Computed values

GaNi12Co3 (P4/mmm, No. 123)
functional: r²SCAN
formation enthalpy: -0.06 eV atom⁻¹

Pu2SrH8 (C2/m, No. 12)
functional: r²SCAN
formation enthalpy: -0.60 eV atom⁻¹

NpNiLaO6 (P-31c, No. 163)
functional: r2SCAN+U
formation enthalpy: -2.62 eV atom⁻¹

Pd12Sr2P7 (P-3, No. 147)
functional: r²SCAN
formation enthalpy: -0.68 eV atom⁻¹

PuTlSe4 (P4/nbm, No. 125)
functional: r2SCAN+rVV10
formation enthalpy: -0.95 eV atom⁻¹

NaPmPt4 (F-43m)
functional: r²SCAN
formation enthalpy: -0.92 eV atom⁻¹

Na3Bi(BO3)(PO4) (P21/m)
functional: r²SCAN
formation enthalpy: -2.20 eV atom⁻¹

PtSc4GeO (Cmcm, No. 63)
functional: r²SCAN
formation enthalpy: -1.62 eV atom⁻¹

C28H38Br2Cu2N2P2PtS2 (P-1, No. 2)
functional: r2SCAN+rVV10
formation enthalpy: -0.06 eV atom⁻¹

ZnPd2 (Pnma, No. 62)
functional: r²SCAN
formation enthalpy: -0.48 eV atom⁻¹

In3Rh4Zr2 (C2/m, No. 12)
functional: r²SCAN
formation enthalpy: -0.69 eV atom⁻¹

Al3Fe (Cmcm, No. 63)
functional: r²SCAN
formation enthalpy: -0.17 eV atom⁻¹
experiment: Al3Fe (C2/m): formation enthalpy -112.1 kJ/mol (298 K)

Y3Pd2 (R-3)
functional: r²SCAN
formation enthalpy: -0.73 eV atom⁻¹

Pd6PtAg (P4/mmm)
functional: r²SCAN
formation enthalpy: -0.02 eV atom⁻¹

Mo2W3V3 (Immm, No. 71)
functional: r²SCAN
formation enthalpy: -0.10 eV atom⁻¹

AuGeP2 (I-42d, No. 122)
functional: r²SCAN
formation enthalpy: 0.00 eV atom⁻¹

ThSn2F8 (C2/m)
functional: r2SCAN+rVV10
formation enthalpy: -3.32 eV atom⁻¹

MnAu6Ge (I4/mmm)
functional: r²SCAN
formation enthalpy: -0.04 eV atom⁻¹

ScPS4 (P21/c, No. 14)
functional: r2SCAN+rVV10
formation enthalpy: -1.09 eV atom⁻¹

InAgPdZr (F-43m, No. 216)
functional: r²SCAN
formation enthalpy: -0.47 eV atom⁻¹

IrK6F12 (R-3, No. 148)
functional: r²SCAN
formation enthalpy: -2.39 eV atom⁻¹

VRh2Ge (Cmcm, No. 63)
functional: r²SCAN
formation enthalpy: -0.50 eV atom⁻¹

InNaTeSe (Cc, No. 9)
functional: r2SCAN+rVV10
formation enthalpy: -0.84 eV atom⁻¹

NiLaSrO4 (Cmcm, No. 63)
functional: r2SCAN+U
formation enthalpy: -2.66 eV atom⁻¹

Ca2Ag6In (P-3m1)
functional: r²SCAN
formation enthalpy: -0.23 eV atom⁻¹

Ce2CsS6 (Immm, No. 71)
functional: r2SCAN+rVV10
formation enthalpy: -1.71 eV atom⁻¹

Al24MnCr (C2/m, No. 12)
functional: r²SCAN
formation enthalpy: -0.06 eV atom⁻¹

Ru7Hf4As6 (Im-3m, No. 229)
functional: r²SCAN
formation enthalpy: -0.71 eV atom⁻¹

WCoTeO6 (P21212, No. 18)
functional: r2SCAN+U+rVV10
formation enthalpy: -1.64 eV atom⁻¹

Zn2Cd2KP3 (R-3m, No. 166)
functional: r²SCAN
formation enthalpy: -0.30 eV atom⁻¹

GaAgMgLa (F-43m, No. 216)
functional: r²SCAN
formation enthalpy: -0.41 eV atom⁻¹

Sc5MgGa3 (P63/mcm)
functional: r²SCAN
formation enthalpy: -0.54 eV atom⁻¹